Σ5 [001] symmetric tilt GB with (310) boundary plane in fcc Au was studied in RPBE (remark: not checked against measurements), where its work of separation (W_sep) equals 1.02 J m⁻².
Within r²SCAN, the Σ5 (210)[001] symmetric tilt grain boundary in β-Sn (remark: not checked against measurements; r2SCAN puts another bulk phase lower) is found to have a work of separation (W_sep) of 0.82 J m⁻².
Within r²SCAN, a (3̄01) twinning interface in monoclinic HfO₂ (remark: not checked against measurements; a lower structure may exist) is found to have a work of separation (W_sep) of 2.70 J m⁻².
Within GGA-PBEsol, the Σ83 (119)[1-10] symmetric tilt grain boundary in diamond-cubic Ge (remark: not checked against measurements; a lower structure may exist; may depend on the cell's size) is found to have a work of separation (W_sep) of 1.64 J m⁻².
Within r²SCAN, the (202̄5) TB in WC-type MoP (remark: not checked against measurements; a lower structure may exist; may depend on the cell's size) is found to have a work of separation (W_sep) of 3.41 J m⁻².
a Σ13 symmetric tilt grain boundary with boundary plane (510) and tilt axis [001] in CsCl-type RuAl was studied in RPBE (remark: not checked against measurements), where its work of separation (W_sep) equals 3.47 J m⁻².
the Σ3 (112)[1-10] symmetric tilt grain boundary in bcc Nb was studied in GGA-PBEsol (remark: not checked against measurements), where its work of separation (W_sep) equals 5.03 J m⁻².
Within r²SCAN, the Σ25(430) STGB (rotation axis [001]) in face-centered cubic Al (remark: not checked against measurements) is found to have a work of separation (W_sep) of 1.82 J m⁻².
the CoSi₂/C/CoSi₂ stack (fluorite (111) leads, both Si-terminated, 11.4 C atoms/nm²) (aligned leads with parallel close-packed rows, layers given bottom to top) was studied in RPBE (remark: the same calculation in r2SCAN missed its lab check; an idealized interface; a lower structure may exist), where its work of separation at the weakest cut equals 1.29 J m⁻².
Within r²SCAN, the symmetric Σ17 (223) [11̄0] tilt grain boundary in face-centered cubic silver (remark: not checked against measurements; a lower structure may exist) is found to have a work of separation (W_sep) of 1.60 J m⁻².
hcp Ti (202̄1)[12̄10] symmetric tilt grain boundary was studied in GGA-PBEsol (remark: not checked against measurements), where its work of separation (W_sep) equals 4.03 J m⁻².
Within RPBE, hcp Os (202̄5)[12̄10] symmetric tilt grain boundary (remark: not checked against measurements; a lower structure may exist; the cut leaves faces that lie above the crystal's plain ones; may depend on the cell's size) is found to have a work of separation (W_sep) of 5.35 J m⁻².
the Σ93 (825)[11-2] symmetric tilt grain boundary in fcc Cu was studied in RPBE (remark: not checked against measurements), where its work of separation (W_sep) equals 2.02 J m⁻².
Within GGA-PBEsol, the Σ13 (431)[-111] symmetric tilt grain boundary in fcc Ir (remark: not checked against measurements) is found to have a work of separation (W_sep) of 4.68 J m⁻².
the Σ3 (22-1)/(001)[1-10] asymmetric tilt grain boundary in rock-salt TaC was studied in RPBE (remark: not checked against measurements; may not be converged), where its work of separation (W_sep) equals 2.77 J m⁻².
the Σ57 (227)[1-10] symmetric tilt grain boundary in CsCl-type RhAl was studied in RPBE (remark: not checked against measurements), where its work of separation (W_sep) equals 2.78 J m⁻².
Within r²SCAN, the (013) TB in MnP-type NiSi (remark: not checked against measurements; the work of separation may be too high; may not be converged) is found to have a work of separation (W_sep) of 3.24 J m⁻².
the Σ17 STGB with boundary plane (223) and tilt axis [11̄0] in cubic-diamond C was studied in r²SCAN (remark: not checked against measurements; a lower structure may exist; may not be converged), where its work of separation (W_sep) equals 7.19 J m⁻².
Within RPBE, a layer of oxygen (7.1 atoms/nm²) sandwiched between two (110) surfaces of C11b-type MoSi₂ (sequence from the lowest layer up, close-packed atomic rows parallel to each other) (remark: the same calculation in r2SCAN missed its lab check; an idealized interface; a lower structure may exist) is found to have a work of separation at the weakest cut of 1.65 J m⁻².
the Σ5 (310)[001] symmetric tilt grain boundary in rutile TiO2 was studied in r²SCAN (remark: not checked against measurements; may depend on the cell's size), where its work of separation (W_sep) equals 0.87 J m⁻².
the Σ3 [11̄0] asymmetric tilt grain boundary joining the (110) and (114) planes in rocksalt MgO was studied in GGA-PBEsol (remark: not checked against measurements), where its work of separation (W_sep) equals 2.00 J m⁻².
the Σ3 [11̄0] asymmetric tilt grain boundary joining the (111̄) and (1̄1̄5) planes in rocksalt ZrN was studied in r²SCAN (remark: not checked against measurements; a lower structure may exist), where its work of separation (W_sep) equals 2.79 J m⁻².
the Σ5 (001) twist grain boundary in bcc Ta was studied in r²SCAN (remark: not checked against measurements; the cut leaves faces that lie above the crystal's plain ones), where its work of separation (W_sep) equals 4.77 J m⁻².
Within GGA-PBEsol, hcp Ru (101̄3)[12̄10] symmetric tilt grain boundary (remark: not checked against measurements) is found to have a work of separation (W_sep) of 6.30 J m⁻².
the Σ25(430) symmetric tilt grain boundary about the [001] axis in body-centered cubic molybdenum was studied in GGA-PBEsol (remark: not checked against measurements), where its work of separation (W_sep) equals 5.04 J m⁻².
the Σ15 (5-12)[11-2] symmetric tilt grain boundary in fluorite NiSi2 was studied in RPBE (remark: not checked against measurements), where its work of separation (W_sep) equals 1.56 J m⁻².
the Σ17[001](410) symmetric tilt GB in BCC W was studied in RPBE (remark: not checked against measurements), where its work of separation (W_sep) equals 4.88 J m⁻².
the Σ27 (115)[1-10] symmetric tilt grain boundary in CsCl-type NiAl was studied in GGA-PBEsol (remark: not checked against measurements), where its work of separation (W_sep) equals 3.91 J m⁻².
the Σ19 (532)[-111] symmetric tilt grain boundary in L12 Al3Sc was studied in RPBE (remark: not checked against measurements), where its work of separation (W_sep) equals 1.73 J m⁻².
Within r²SCAN, the Σ19 (331)[11̄0] symmetric tilt grain boundary in fcc Rh (remark: not checked against measurements) is found to have a work of separation (W_sep) of 3.84 J m⁻².
Within GGA-PBEsol, the (213̄1) TB in AlB₂-type TiB₂ (remark: not checked against measurements) is found to have a work of separation (W_sep) of 5.61 J m⁻².
the coincidence interface of Al(111) with Ti(0001) (surface cell ratio 13:12, misorientation 16.1°, Ti strain ε1 = 0.2%, ε2 = 0.2%) was studied in RPBE (remark: the same calculation in r2SCAN missed its lab check; an idealized interface; a lower structure may exist; its electronic or magnetic state is unsure; the misfit has moved into the conductor), where its separation energy of the interface, with interfacial atoms staying on their original sides equals 3.15 J m⁻².